DFT results

* intermediate complex on the reactant side of the transition state for the gas-phase insertion IrCl3 + SiCl2 → Ir(SiCl3)Cl2, total spin 1: ωB97X-D3(BJ) Ir-Cl distance (bond that the reaction breaks) 2.25 Å, Ir-Cl Mayer bond order (bond that the reaction breaks) 0.92, Ir-Si distance (bond that the reaction forms) 2.17 Å, Ir-Si Mayer bond order (bond that the reaction forms) 1.38, Si-Cl distance (bond that the reaction forms) 3.20 Å, Si-Cl Mayer bond order (bond that the reaction forms) 0.10